ecandrewsite (zinc metatitanate), (0001) face, 9.2 Å thin film by r2SCAN → electron affinity χ 3.19 eV